r2SCAN run on Sm2RuSi (Amm2, orthorhombic) (remark: 4f moments left out) finished: net spin moment = 0.00 μ_B/atom
r2SCAN+rVV10 run on In4Ga3O9(AsO4) (R-3, rhombohedral) finished: net spin moment = 0.00 μ_B/atom
r2SCAN run on CaHfSiO5 (C2/c, monoclinic) finished: net spin moment = 0.00 μ_B/atom
r2SCAN run on AgBi2Te4 (R-3m, rhombohedral) finished: net spin moment = 0.00 μ_B/atom